First-principles data

Crystal  Symmetry  System  Functional  Result  observed
CaPbF4  Fd-3m  -  HSE06  calculated band gap Eg 5.89 eV  -
TaC  P63/mmc  -  r2SCAN  density ρ 14.45 g/cm3; energy above the convex hull of competing phases 114 meV atom⁻¹; E_coh 8.36 eV per atom; Fermi-level density of states 0.30 per eV per atom  TaC (NaCl-type, Fm-3m): cohesive energy = 8.485 eV per atom; TaC (face-centred cubic, Fm-3m): density = 14.3 g/cm³
TiTaRe2  Fm-3m  -  r2SCAN  density ρ 16.00 g/cm3; energy above the convex hull of competing phases -8 meV atom⁻¹; E_coh 7.44 eV per atom; Fermi-level density of states 0.49 per eV per atom  -
Na2MgP  P4/nmm  -  r2SCAN  intrinsic resistivity at 300 K 13.1 μΩ·cm  -
Cs2AgBAs2  C2/m  -  r2SCAN  density ρ 4.18 g/cm3; energy above the convex hull of competing phases 200 meV atom⁻¹; E_coh 2.95 eV per atom  -
BaCaSnS4  I-4  -  r2SCAN  electron band mass 2.16 mₑ  -
Lu4Ir2Sb3  P-3m1  -  r²SCAN, from the Fermi surface  ⟨ωp⟩ 2.23 eV  -
Nb12AlGe2Te  Fm-3  -  anisotropic Eliashberg theory in r²SCAN  anisotropic Migdal–Eliashberg critical temperature Tc calculated with r²SCAN 24.2 K  -
RbTl3Br4  Pm-3m  -  r2SCAN  total magnetic moment per atom 0.00 μB per atom  -
CaMgZn  Pnma  wavelength: 350, thickness: 10  PBEsol  lowest plasma energy ħω_p over all polarisations 3.85 eV; second-highest principal plasma energy divided by the highest 0.75; reflectivity R(λ = 350 nm) 56 %; −ε1/ε2 at 350 nm 1.07; CIE L* 90; a* (CIE 1976 L*a*b*) 1  -
perovskite LaLuO3  -  -  Boltzmann equation in r²SCAN  BTE-calculated mean phonon thermal conductivity κph at 300 K using the r²SCAN functional 2.81 W/mK  -
ReCoC  P63mc  -  r2SCAN  ΔEf 0.27 eV per atom  -
PbWO4  P2/c  -  a calculation of effective masses (r²SCAN on HSE06's structure, without spin-orbit coupling)  averaged hole mass from the r2SCAN meta-GGA 0.82 mₑ; electron DOS mass 3.13 mₑ; smallest principal value of the conduction-band effective mass tensor 1.03 mₑ; heaviest principal electron mass 4.09 mₑ; vertical energy gap from the conduction band edge to the next band up 0.58 eV; density of states effective mass of holes mdh 1.05 mₑ  -
CsCl-type LuPd  Pm-3m  -  r2SCAN  planar-surface αs 32 %; −ε1/ε2 at 633 nm 1.76; reflectivity R(λ = 633 nm) 75 %; light transmittance τv of a layer of thickness 10 nm under daylight illumination 61 %; reflectivity difference ΔR between polarisations at λ = 633 nm 0 points; imaginary part of the interband dielectric function averaged over 800–2500 nm 7.0  -
Sr4CoTaO8  Cmmm  -  r2SCAN  total magnetic moment per atom 0.00 μB per atom  -
ordered BaHf0.75Ti0.25O3  Im-3m  -  r2SCAN  calculated band gap Eg 3.22 eV  -
Pr2Ru3Rh3B4  P6/mmm  -  r²SCAN+rVV10, from the Fermi surface  ⟨ωp⟩ 3.63 eV  -
Li2ThP2  P-3m1  -  r²SCAN+rVV10  density ρ 4.97 g/cm3; energy above the convex hull of competing phases -25 meV atom⁻¹; E_coh 4.55 eV per atom  -
Zr2Ru3Sb2  R3m  -  r2SCAN  pressure derivative of the highest zone-centre vibrational frequency 1.76 cm⁻¹ per GPa; Grüneisen parameter γ of the highest Γ-point mode 1.43; pressure slope dν/dP of the highest-wavenumber Raman band 1.76 cm⁻¹ per GPa; minimum Grüneisen parameter of zone-center modes above 50 cm⁻¹ 1.31; hydrostatic bulk modulus 180 GPa; highest zone-centre vibrational wavenumber excluding the longitudinal-optical (LO) shift 222 cm-1  -
Li3PO2S2  P21/c  -  r²SCAN+rVV10  density ρ 2.25 g/cm3; E_coh 4.37 eV per atom  -
MgPtSi  Pnma  -  r²SCAN, from the optical spectrum  plasma frequency of the conduction electrons 4.81 eV  -
cubic perovskite LiBaF3  -  -  r²SCAN+rVV10  density ρ 5.38 g/cm3; E_coh 5.15 eV per atom  density = 5.24 g/cm³ (single crystal)
BeC2N3Te  C2/m  -  r²SCAN+rVV10  ΔEf 0.06 eV per atom  -
LaBiNb2O8  P2  -  r2SCAN  total magnetic moment per atom 0.00 μB per atom  -